Simulation summary

## NdMg₂ (110) [Fd-3m] on a BaSnF₆ (01-12) [R-3] substrate
r²SCAN+rVV10 with HSE06 band edges results
remark: this method failed a lab check: a barrier's change between two metals on one substrate; 4f levels left out
Ec − EF at the interface: 0.285 eV
EF − Ev at the interface: 7.47 eV